BNH5F (space group Cmc2_1, no. 36) by rev-vdW-DF2 -> median ħω of optical transitions 12.46 eV
Y6WO12 (space group R-3, no. 148), under an applied pressure of 4 GPa by r²SCAN -> median ħω of optical transitions 9.211 eV
TlNbF8 (space group Amm2, no. 38) by r²SCAN -> median ħω of optical transitions 8.980 eV
Cs5AuO2Te (space group P4/mmm, no. 123), -0.75% uniaxial strain parallel to [001] by r²SCAN -> median ħω of optical transitions 6.081 eV, ΔE vs. the undeformed cell 0.290 meV per atom, σ_uniaxial (tensile > 0) -0.280 GPa
Sn2Ge2SeSTe2 (space group Pm, no. 6) by GGA-PBEsol -> median ħω of optical transitions 1.579 eV
SrCuSF (space group P4/nmm, no. 129), -3.6% axial strain along [001] at fixed cross-section by r²SCAN -> median ħω of optical transitions 6.906 eV, ΔE vs. the undeformed cell 7.959 meV per atom, σ_uniaxial (tensile > 0) -3.948 GPa
MgGa2Te4 (space group C2, no. 5) by HSE -> median ħω of optical transitions 4.979 eV
SnGe2SiTe8 (space group P-4, no. 81) by GGA-PBEsol -> median ħω of optical transitions 2.457 eV